Computed values

Within r²SCAN, Sn2Mg (Fddd, #70) is found to have a free-carrier plasma frequency of 7.04 eV, a vF,rms of 10.3 ×10⁵ m/s, an electrical resistivity times electron MFP of 10.8 ×10⁻¹⁶ Ω m², a smallest intraband plasma frequency of 6.13 eV, a maximum Drude plasma frequency of 8.18 eV and a ρ × λ (best axis) of 8.35 ×10⁻¹⁶ Ω m².
Pb3AgLa5 (P63/mcm, #193) was studied in r²SCAN, where its free-carrier plasma frequency equals 1.81 eV, its vF,rms equals 2.94 ×10⁵ m/s, its electrical resistivity times electron MFP equals 47.7 ×10⁻¹⁶ Ω m², its smallest intraband plasma frequency equals 1.22 eV, its maximum Drude plasma frequency equals 2.62 eV and its ρ × λ (best axis) equals 23.1 ×10⁻¹⁶ Ω m².
Ca4Ba (R-3m, #166) was studied in r²SCAN, where its free-carrier plasma frequency equals 1.51 eV, its vF,rms equals 2.31 ×10⁵ m/s, its electrical resistivity times electron MFP equals 56.3 ×10⁻¹⁶ Ω m², its smallest intraband plasma frequency equals 1.50 eV, its maximum Drude plasma frequency equals 1.51 eV and its ρ × λ (best axis) equals 55.7 ×10⁻¹⁶ Ω m².
Within r²SCAN, BiSr2F8 (Immm, #71) is found to have a free-carrier plasma frequency of 1.07 eV, a vF,rms of 1.55 ×10⁵ m/s, an electrical resistivity times electron MFP of 68.2 ×10⁻¹⁶ Ω m², a smallest intraband plasma frequency of 0.07 eV, a maximum Drude plasma frequency of 1.71 eV and a ρ × λ (best axis) of 26.7 ×10⁻¹⁶ Ω m².
Ba2AuS3 (Immm) was studied in r2SCAN+rVV10, where its free-carrier plasma frequency equals 2.93 eV, its vF,rms equals 11.2 ×10⁵ m/s, its electrical resistivity times electron MFP equals 63.9 ×10⁻¹⁶ Ω m², its smallest intraband plasma frequency equals 0.28 eV, its maximum Drude plasma frequency equals 5.06 eV and its ρ × λ (best axis) equals 21.5 ×10⁻¹⁶ Ω m².
Ir4HfY2Si3 (P-4m2, #115) was studied in r²SCAN, where its free-carrier plasma frequency equals 3.18 eV, its vF,rms equals 4.36 ×10⁵ m/s, its electrical resistivity times electron MFP equals 21.9 ×10⁻¹⁶ Ω m², its smallest intraband plasma frequency equals 2.56 eV, its maximum Drude plasma frequency equals 3.45 eV and its ρ × λ (best axis) equals 18.4 ×10⁻¹⁶ Ω m².
Within r²SCAN, CaMg4In2 (P42/mnm) is found to have a free-carrier plasma frequency of 3.50 eV, a vF,rms of 5.73 ×10⁵ m/s, an electrical resistivity times electron MFP of 24.4 ×10⁻¹⁶ Ω m², a smallest intraband plasma frequency of 3.35 eV, a maximum Drude plasma frequency of 3.80 eV and a ρ × λ (best axis) of 21.9 ×10⁻¹⁶ Ω m².
Al2Ba3Ge2 (C2/m, #12) was studied in r²SCAN, where its free-carrier plasma frequency equals 2.15 eV, its vF,rms equals 3.49 ×10⁵ m/s, its electrical resistivity times electron MFP equals 38.9 ×10⁻¹⁶ Ω m², its smallest intraband plasma frequency equals 1.50 eV, its maximum Drude plasma frequency equals 2.42 eV and its ρ × λ (best axis) equals 31.0 ×10⁻¹⁶ Ω m².
Ni15PtZn4 (P4/mmm) was studied in r²SCAN, where its free-carrier plasma frequency equals 4.14 eV, its vF,rms equals 3.13 ×10⁵ m/s, its electrical resistivity times electron MFP equals 11.7 ×10⁻¹⁶ Ω m², its smallest intraband plasma frequency equals 3.59 eV, its maximum Drude plasma frequency equals 4.39 eV and its ρ × λ (best axis) equals 10.1 ×10⁻¹⁶ Ω m².
LaRu2GeN (Cmcm) was studied in r²SCAN, where its free-carrier plasma frequency equals 3.35 eV, its vF,rms equals 3.89 ×10⁵ m/s, its electrical resistivity times electron MFP equals 18.2 ×10⁻¹⁶ Ω m², its smallest intraband plasma frequency equals 2.75 eV, its maximum Drude plasma frequency equals 3.69 eV and its ρ × λ (best axis) equals 15.5 ×10⁻¹⁶ Ω m².
Within r²SCAN, Ga2In2Mg5 (Cmce, #64) is found to have a free-carrier plasma frequency of 5.07 eV, a vF,rms of 7.33 ×10⁵ m/s, an electrical resistivity times electron MFP of 15.2 ×10⁻¹⁶ Ω m², a smallest intraband plasma frequency of 3.97 eV, a maximum Drude plasma frequency of 5.64 eV and a ρ × λ (best axis) of 12.8 ×10⁻¹⁶ Ω m².
Within r²SCAN, Cu8Pd3Ca (P3m1, #156) is found to have a free-carrier plasma frequency of 4.32 eV, a vF,rms of 5.31 ×10⁵ m/s, an electrical resistivity times electron MFP of 14.6 ×10⁻¹⁶ Ω m², a smallest intraband plasma frequency of 3.62 eV, a maximum Drude plasma frequency of 4.63 eV and a ρ × λ (best axis) of 12.8 ×10⁻¹⁶ Ω m².
Zn3Pt2Sr (P6/mmm, #191) was studied in r²SCAN, where its free-carrier plasma frequency equals 4.80 eV, its vF,rms equals 6.83 ×10⁵ m/s, its electrical resistivity times electron MFP equals 15.7 ×10⁻¹⁶ Ω m², its smallest intraband plasma frequency equals 3.87 eV, its maximum Drude plasma frequency equals 6.26 eV and its ρ × λ (best axis) equals 10.3 ×10⁻¹⁶ Ω m².
CeRu2Ge2 (I4/mmm) was studied in r²SCAN, where its free-carrier plasma frequency equals 3.35 eV, its vF,rms equals 3.75 ×10⁵ m/s, its electrical resistivity times electron MFP equals 18.0 ×10⁻¹⁶ Ω m², its smallest intraband plasma frequency equals 2.49 eV, its maximum Drude plasma frequency equals 4.61 eV and its ρ × λ (best axis) equals 9.66 ×10⁻¹⁶ Ω m².
Ga2InSr8 (C2/m, #12) was studied in r²SCAN, where its free-carrier plasma frequency equals 1.29 eV, its vF,rms equals 2.87 ×10⁵ m/s, its electrical resistivity times electron MFP equals 91.3 ×10⁻¹⁶ Ω m², its smallest intraband plasma frequency equals 0.96 eV, its maximum Drude plasma frequency equals 1.56 eV and its ρ × λ (best axis) equals 64.0 ×10⁻¹⁶ Ω m².
ZrTi3As4 (P3m1) was studied in r²SCAN, where its free-carrier plasma frequency equals 2.49 eV, its vF,rms equals 3.09 ×10⁵ m/s, its electrical resistivity times electron MFP equals 26.0 ×10⁻¹⁶ Ω m², its smallest intraband plasma frequency equals 1.90 eV, its maximum Drude plasma frequency equals 2.74 eV and its ρ × λ (best axis) equals 22.5 ×10⁻¹⁶ Ω m².
Within r²SCAN, AuZr2Sb3 (P-4m2, #115) is found to have a free-carrier plasma frequency of 4.07 eV, a vF,rms of 5.45 ×10⁵ m/s, an electrical resistivity times electron MFP of 19.9 ×10⁻¹⁶ Ω m², a smallest intraband plasma frequency of 1.98 eV, a maximum Drude plasma frequency of 4.78 eV and a ρ × λ (best axis) of 15.6 ×10⁻¹⁶ Ω m².
Rh6Ca2B (Fm-3m, #225) was studied in r²SCAN, where its free-carrier plasma frequency equals 4.98 eV, its vF,rms equals 4.73 ×10⁵ m/s and its electrical resistivity times electron MFP equals 9.67 ×10⁻¹⁶ Ω m².
Pd4AlGe (Pmc21) was studied in r²SCAN, where its free-carrier plasma frequency equals 3.58 eV, its vF,rms equals 5.71 ×10⁵ m/s, its electrical resistivity times electron MFP equals 23.6 ×10⁻¹⁶ Ω m², its smallest intraband plasma frequency equals 2.58 eV, its maximum Drude plasma frequency equals 4.44 eV and its ρ × λ (best axis) equals 16.9 ×10⁻¹⁶ Ω m².
Ni3Rh3Pt2 (Pmmm) was studied in r²SCAN, where its free-carrier plasma frequency equals 5.76 eV, its vF,rms equals 4.02 ×10⁵ m/s, its electrical resistivity times electron MFP equals 6.67 ×10⁻¹⁶ Ω m², its smallest intraband plasma frequency equals 5.59 eV, its maximum Drude plasma frequency equals 5.88 eV and its ρ × λ (best axis) equals 6.41 ×10⁻¹⁶ Ω m².
NiCo2 (Cmcm, #63) was studied in r²SCAN, where its free-carrier plasma frequency equals 6.23 eV, its vF,rms equals 4.92 ×10⁵ m/s, its electrical resistivity times electron MFP equals 8.93 ×10⁻¹⁶ Ω m², its smallest intraband plasma frequency equals 6.12 eV, its maximum Drude plasma frequency equals 6.33 eV and its ρ × λ (best axis) equals 8.58 ×10⁻¹⁶ Ω m².
Ir3CoCa2 (R-3m, #166) was studied in r²SCAN, where its free-carrier plasma frequency equals 4.03 eV, its vF,rms equals 3.82 ×10⁵ m/s, its electrical resistivity times electron MFP equals 13.1 ×10⁻¹⁶ Ω m², its smallest intraband plasma frequency equals 3.39 eV, its maximum Drude plasma frequency equals 4.31 eV and its ρ × λ (best axis) equals 12.0 ×10⁻¹⁶ Ω m².
Within r²SCAN, Zn2Au6Ag (P-62m, #189) is found to have a free-carrier plasma frequency of 6.73 eV, a vF,rms of 10.1 ×10⁵ m/s, an electrical resistivity times electron MFP of 12.1 ×10⁻¹⁶ Ω m², a smallest intraband plasma frequency of 6.56 eV, a maximum Drude plasma frequency of 7.05 eV and a ρ × λ (best axis) of 9.88 ×10⁻¹⁶ Ω m².
Within r²SCAN, ScRuH (Pmma) is found to have a free-carrier plasma frequency of 3.15 eV, a vF,rms of 5.34 ×10⁵ m/s, an electrical resistivity times electron MFP of 28.7 ×10⁻¹⁶ Ω m², a smallest intraband plasma frequency of 2.65 eV, a maximum Drude plasma frequency of 3.95 eV and a ρ × λ (best axis) of 22.9 ×10⁻¹⁶ Ω m².
Within r²SCAN, InMnAg2S4 (I-4, #82) is found to have a free-carrier plasma frequency of 2.10 eV, a vF,rms of 2.81 ×10⁵ m/s, an electrical resistivity times electron MFP of 36.6 ×10⁻¹⁶ Ω m² and a transport spin polarization Pt of 100 %.
ZnAgBa4 (P4/mmm, #123) was studied in r2SCAN+rVV10, where its free-carrier plasma frequency equals 2.71 eV, its vF,rms equals 3.57 ×10⁵ m/s, its electrical resistivity times electron MFP equals 25.8 ×10⁻¹⁶ Ω m², its smallest intraband plasma frequency equals 1.90 eV, its maximum Drude plasma frequency equals 3.03 eV and its ρ × λ (best axis) equals 20.9 ×10⁻¹⁶ Ω m².
Ga2Ni2Ca (I4/mmm, #139) was studied in r²SCAN, where its free-carrier plasma frequency equals 4.80 eV, its vF,rms equals 5.62 ×10⁵ m/s, its electrical resistivity times electron MFP equals 12.9 ×10⁻¹⁶ Ω m², its smallest intraband plasma frequency equals 4.76 eV, its maximum Drude plasma frequency equals 4.88 eV and its ρ × λ (best axis) equals 11.8 ×10⁻¹⁶ Ω m².
Rh3NiLa2Sb4 (P-4m2, #115) was studied in r²SCAN, where its free-carrier plasma frequency equals 3.75 eV, its vF,rms equals 4.29 ×10⁵ m/s, its electrical resistivity times electron MFP equals 15.8 ×10⁻¹⁶ Ω m², its smallest intraband plasma frequency equals 2.72 eV, its maximum Drude plasma frequency equals 4.17 eV and its ρ × λ (best axis) equals 13.1 ×10⁻¹⁶ Ω m².
Within r²SCAN, V6CrCo (Pm-3) is found to have a free-carrier plasma frequency of 3.00 eV, a vF,rms of 2.20 ×10⁵ m/s and an electrical resistivity times electron MFP of 13.0 ×10⁻¹⁶ Ω m².
Within r²SCAN, Ga3IrSc4 (P4/mmm, #123) is found to have a free-carrier plasma frequency of 3.45 eV, a vF,rms of 4.40 ×10⁵ m/s, an electrical resistivity times electron MFP of 19.7 ×10⁻¹⁶ Ω m², a smallest intraband plasma frequency of 2.78 eV, a maximum Drude plasma frequency of 3.74 eV and a ρ × λ (best axis) of 17.0 ×10⁻¹⁶ Ω m².
Within r2SCAN+rVV10, La4Te3S (Cmmm, #65) is found to have a free-carrier plasma frequency of 2.42 eV, a vF,rms of 4.07 ×10⁵ m/s, an electrical resistivity times electron MFP of 36.7 ×10⁻¹⁶ Ω m², a smallest intraband plasma frequency of 1.84 eV, a maximum Drude plasma frequency of 2.99 eV and a ρ × λ (best axis) of 25.2 ×10⁻¹⁶ Ω m².
PdNi3Ge4 (Pm, #6) was studied in r²SCAN, where its free-carrier plasma frequency equals 4.88 eV, its vF,rms equals 6.63 ×10⁵ m/s, its electrical resistivity times electron MFP equals 14.4 ×10⁻¹⁶ Ω m², its smallest intraband plasma frequency equals 4.32 eV, its maximum Drude plasma frequency equals 5.22 eV and its ρ × λ (best axis) equals 12.5 ×10⁻¹⁶ Ω m².